Computed values

Calculations on the gas-phase reaction [CaMe2]2 → 2 CaMe2 with ωB97M-V//PBE0-D3(BJ) (remark: not checked against measurements) yield a Gibbs energy of reaction at 700 K and 1 bar of 71 kJ/mol.